compound; symmetry; system; method; remark; result; observed
orthorhombic NiSi2Zr; Pmn2_1, orthorhombic; -; PBE; -; electronic DOS in a window of about ±0.2 eV centered on the Fermi energy 0.293 states/eV per atom; -
S3SeSn3Te2; -; isolated sheet; PBEsol; doubtful; electron affinity χ 5.6 eV; -
cubic LiMg7; Im-3m, cubic; -; PET-MAD-S 1.6 (machine-learned potential); -; bulk modulus B 35 GPa; -
anatase TiO2; I41/amd; (110) surface, 6.7 Å film; rigid-ion Morse (force field); -; surface energy σ 2.2 J/m2; TiO2 (anatase, I41/amd): mean surface energy 0.7 J/m²